MACE-MPA-0 (machine-learned potential) predicts that a neutral vacant La site (Vac(La)) (next to 7 Sn) in La4AlSn3 [Pmm2] (32-atom cell, μi = μi(pure element)) has a formation energy E_f of 2.5 eV.
r2SCAN+rVV10 gives a neutral vacant Au site (Vac(Au)) (next to 2 Si) in Ba2Au3Si [Pmm2] (24-atom cell, μi = μi(pure element)) a formation energy E_f of 1.7 eV.